DFT results

formula & space group & system & lab value & functional & remark & result \\
\hline
Ru$_{7}$Ni$_{2}$ & Immm & - & - & LDA & - & average DOS within approximately ±0.2 eV of the Fermi level 1.179 states/eV per atom \\
Mo$_{2}$TaHfGe$_{2}$ & P4mm & - & - & PBEsol & - & wavenumber of the lowest-lying optical phonon at the Brillouin zone centre (negative if imaginary) 81.25 cm⁻¹ \\
WZr$_{2}$Si$_{2}$ & P4/mbm & +1.6% biaxial strain in the (001) plane & - & MACE-MPA-0 (machine-learned potential) & - & elastic strain energy 8.062 meV/atom; mean in-plane stress σ$_{∥}$ (positive = tensile) 4.702 GPa \\
ZnCuS$_{2}$ & P3m1 & - & - & PBEsol & - & mean atomic volume 18 Å3/atom \\
BaCaAl4Se4Te4 & C222 & - & - & vdW-DF-C09 & - & calculated bandgap 2.1 eV \\
NbIr & P4/mmm & - & bulk modulus 301 GPa (CuAu type) & LDA & - & compression modulus 301 GPa \\
InSb3S2Te4 & Pm & +2% biaxial strain in the (001) plane & - & r²SCAN50 & - & calculated bandgap 2.0 eV \\
AlAsSe & P2$_{1}$/m & - & - & HSE06+D3 & - & compression modulus 17 GPa \\
Co$_{3}$Cr$_{2}$Mn & C2/m & on the lattice of MnPt2Co3 & - & r2SCAN & - & total magnetic moment per atom 2.6 μB per atom \\
TiZrTe$_{4}$ & P2/m & -1% uniaxial strain along [001] & - & r²SCAN+D3(BJ) & - & mean atomic volume 29 Å3/atom \\
BiLi$_{9}$Sb$_{2}$ & Immm & +1.5% biaxial strain in the (001) plane & - & PBEsol & - & wavenumber of the lowest-lying optical phonon at the Brillouin zone centre (negative if imaginary) 37.69 cm⁻¹ \\
Ag$_{2}$SbOF$_{5}$ & Imm2 & - & - & PBEsol & doubtful: two programs disagree under PBEsol & wavenumber of the lowest-lying optical phonon at the Brillouin zone centre (negative if imaginary) -31.57 cm⁻¹ \\
LiAgAlInS4 & I-4 & - & - & DD-r²SCANH & - & calculated bandgap 3.7 eV \\
HgZnSb & P6$_{3}$mc & - & - & rMS-RPBEl & doubtful: it includes the strain energy of another functional's geometry & formation energy per atom 0.1 eV/atom \\
ZrYSbO$_{6}$ & P-31m & - & - & HSE06 & - & calculated bandgap 3.6 eV \\
GaZn$_{2}$Ge & Pmma & - & - & PBEsol & - & D$_{calc}$ 6.948 g cm⁻³; mean nearest-neighbour (NN) spacing 2.720 angstrom; a-axis lattice constant 3.967 angstrom; length of lattice vector b 3.863 angstrom; c-axis length 8.519 angstrom; average distance from the Ge site to its 12 nearest neighbors 2.941 angstrom \\